| crystal | space group | system | method | computed band gap [eV] |
|---|---|---|---|---|
| Co3Pd | P63/mmc | - | DFT-HSE06 | 0.0 |
| TiNi<sub>2</sub>Si<sub>3</sub> | I4/mmm | (101) surface, 3.7 Å film | DFT-HSE06 | 0.0 |
| YTi<sub>2</sub>Al<sub>4</sub> | I4/mmm | - | HISS | 0.0 |
| CaRu2As2 | I4/mmm | (100) surface, 8.3 Å film | DFT-HSE06 | 0.0 |
| Ta<sub>5</sub>Mo | Cmmm | (010) surface, 20.8 Å film | HISS | 0.0 |
| CsLiBr2 | Immm | - | TASK | 7.3 |
| IrPtTe<sub>6</sub> | R-3 | - | DFT-HSE06 | 0.0 |
| TlOCl | Pmmn | isolated sheet, 1 layer | r2SCAN+D3(BJ) | 1.4 |